First-principles data

According to VASP (PBE, rigid bands), CH3|Ge1Si1|H at −1% strain with 25×10¹² electrons per cm² has a bandgap Stark shift of 66 meV, a V_G of 3.87 V and a capacitance equivalent thickness of 1.60 nm. At the r2SCAN level, In2Ti4N3 (P-3m1) shows a theoretical density of 6.54 g/cm³, an E_hull (compound itself excluded from the hull) of 55 meV per atom, a cohesive energy of 5.57 eV per atom and a DOS(E_F) of 0.44 per eV per atom.